First-principles data

(110) thortveitite-type Ca2As2O7 surface (space group #12), thickness t = 11.1 Å
functional: GGA-PBEsol
remark: doubtful: the cells may differ in a second way, such as a distortion that only some of them made, so their differences needn't come from the stated change
conduction band minimum below the vacuum level: 2.92 eV

(110) NbScO4 surface (space group #15), thickness t = 9.0 Å
functional: HSE
conduction band minimum below the vacuum level: 2.25 eV

(010) Al2InP2As surface (space group #8), thickness t = 8.0 Å
functional: r²SCAN
conduction band minimum below the vacuum level: 4.02 eV

(100) Be2RaP2 surface (space group #139), thickness t = 9.4 Å
functional: HSE
conduction band minimum below the vacuum level: 3.44 eV